DFT results

When Ni2GaAs in No. 26 ((001)-plane biaxial strain: +2%, cell clamped out of plane) is calculated with RPBE, the density of states N(E) averaged over approximately EF ± 0.2 eV is 0.381 states/eV per atom.
In experiments on unstrained PbS (rocksalt, Fm-3m), the smallest direct gap is 0.41 eV (300 K, direct). We ran HSE06@PBE on galena (PbS) in No. 225 (under biaxial strain of -0.5% in the (001) plane) and found that its calculated min. direct gap is 0.821 eV.